Computed values

## Cs2KI3 in P-3m1
DFT-PBEsol results
formation energy: -1.69 eV/atom

## tetragonal PtLa$_{8}$Ge$_{5}$ in I-4, No. 82, Sb dopant on a Ge site (SbGe) (site 2 of 2), 1 of 10 replaced
DFT-r2SCAN results
substitution energy: -0.84 eV

## orthorhombic NiFeB in Pnma, No. 62, C dopant on a B site (CB), 1 of 8 replaced
PET-OMat-S (machine-learned potential) results
substitution energy: 1.58 eV

## rhombohedral NpO$_{2}$F$_{2}$ in R-3m, No. 166, two-dimensional crystal, layer count 1
DFT-HSE06 results
electron affinity: 6.06 eV

## glaserite-type V$_{2}$ScK$_{3}$O$_{8}$, Ba dopant on a K site (Ba$_{\mathrm{K}}$) (12-fold site), 16.7% Ba substitution
DFT-r2SCAN results
net spin moment of the cell: 1 μB
largest spin moment on one atom: 0.268 μB

## cubic ReCaBa$_{2}$O$_{6}$ in Fm-3m, No. 225, Rb dopant on a Ba site (RbBa), 1 of 8 replaced
DFT-r2SCAN results
density of states within about 0.4 eV of the Fermi level: 0.423 states/eV per atom

## monoclinic WP$_{2}$(100), 11.1 Å slab
DFT-HSE06 results
density of states within about 0.2 eV of the Fermi level: 0.317 states/eV per atom

## monoclinic AlZn$_{2}$Ba$_{2}$ in C2/m, No. 12
vdW-DF-cx results
density of states within about 0.4 eV of the Fermi level: 0.748 states/eV per atom

## trigonal V$_{2}$Ag$_{2}$MgBaO$_{8}$ in P-3, No. 147
DFT-PBEsol results
bulk modulus: 92 GPa

## C40 VSi$_{2}$ in P6$_{4}$22, No. 181
DFT-PBEsol results
density of states within about 0.4 eV of the Fermi level: 0.475 states/eV per atom

## InS, Ge substituting for In in a sheet, 1 in 18
DFT-HSE06 results
electron affinity: 4.52 eV

## orthorhombic ordered Ga$_{0.5}$Al$_{0.5}$P$_{0.75}$Sb$_{0.25}$ in Amm2, No. 38, neutral Ga vacancy (VGa) (next to 2 P and 2 Sb), 32 atoms/cell
rVV10 results
calculated gap between filled and empty levels: 0.000 eV

## tetragonal PdFe$_{4}$Hf$_{5}$(101) in P4/mmm, No. 123, 9.1 Å slab
DFT-HSE06 results
density of states within about 0.2 eV of the Fermi level: 0.386 states/eV per atom

## tetragonal Al$_{2}$ZnSe$_{4}$(101) in I-42m, No. 121, 4.9 Å slab
vdW-DF2 results
remark: doubtful: it includes the strain energy of another functional's geometry
surface energy: 0.56 J/m2

## tetragonal Co$_{3}$Ru$_{3}$WTi in P-4m2, No. 115, Hf dopant on a Ti site (HfTi), 1 of 4 replaced
DFT-HSE06 results
substitution energy: 0.16 eV

## Ge9Si7 in Cm, Al substituting for Ge (site 8 of 9), 1 in 18
DFT-PBEsol results
remark: doubtful: it relaxed to a cell whose proportions differ from the given one's by over 8%
substitution energy: 0.59 eV

## tetragonal ordered Hf$_{0.2}$Zr$_{0.2}$Ti$_{0.6}$N in I4mm, No. 107, neutral Ti-on-Hf antisite defect (TiHf), 50-atom cell, μ$_{i}$ = μ$_{i}$(pure element)
DFT-r2SCAN results
remark: doubtful
formation energy: -0.07 eV

## monoclinic Co$_{3}$Sc$_{6}$AsP$_{2}$ in C2, No. 5
DFT-r2SCAN results
density: 4.825 g/cm³
mean distance to the nearest neighbour: 2.517 Å
lattice constant a: 8.413 Å
lattice constant b: 9.797 Å
lattice constant c: 5.234 Å
β of the conventional cell: 111.4 °

## tetragonal ordered Mg$_{0.2}$Hg$_{0.4}$Zn$_{0.4}$Se in I-4m2, No. 119
PBEsol+D3(BJ) results
hole mass (harmonic mean over directions): 0.103 m_e

## triclinic GaNiPt in P-1, No. 2
DFT-PBEsol results
density of states within about 0.4 eV of the Fermi level: 0.524 states/eV per atom

## trigonal ordered Cd$_{0.875}$Hg$_{0.125}$Se$_{0.875}$Te$_{0.125}$ in P3m1, No. 156
DFT-r2SCAN results
lattice constant a: 4.382 Å
lattice constant c: 28.60 Å

## trigonal CuMgCa in P31m, No. 157, neutral Mg vacancy (VMg), 27-atom cell, μ$_{i}$ = μ$_{i}$(pure element)
PET-OMat-S (machine-learned potential) results
formation energy: 0.95 eV

## monoclinic SnPb$_{4}$S$_{4}$Se(010) in Cm, No. 8, 4.2 Å slab
DFT-PBEsol results
ionization energy: 4.74 eV

## monoclinic Cd$_{2}$Fe$_{7}$MnTa$_{2}$ in Pm, No. 6
MACE-MPA-0 (machine-learned potential) results
shear modulus (Hill average): 76.45 GPa
Young's modulus (Hill average): 201.0 GPa
highest zone-centre vibration of the computed cell: 261.8 cm⁻¹
energy of mixing from TaFe4Cd and TaMn4Cd in the F-43m structure: 15.30 meV/atom
Poisson's ratio (Hill average): 0.315
longitudinal speed of sound in a polycrystal: 5.191 km/s